DFT results

MgNbRuAl in F-43m by PBEsol -> E_form -0.30 eV per atom